[transition-state theory on ωB97M-V//r²SCAN+rVV10 (no better than guessing on published processes)] (100)-oriented Si substrate (2×1, every dimer atom bonded to one H) relative to an amorphous SiO2 substrate (4.1 OH/nm²), initial uptake of Si2Cl6 after the inhibitor (dimethylamino)trimethylsilane (100 Pa; a full layer wherever it stays), precursor pressure of 10 Pa (remark: r2SCAN+rVV10 missed its lab check on sticking probabilities; first steps on ideal surfaces, not a film's selectivity; one patch of a glass that a learned potential made; the limits are for a further step that takes 1 s or no time; the slab has a lower form; this approach missed its lab check on selectivity): lower limit of log₁₀[r_uptake(H-terminated Si)/r_uptake(SiO2)] at 250 °C = 0.6, upper bound of log₁₀ of the uptake rate on hydrogen-terminated silicon relative to SiO2 at 250 °C = 3.9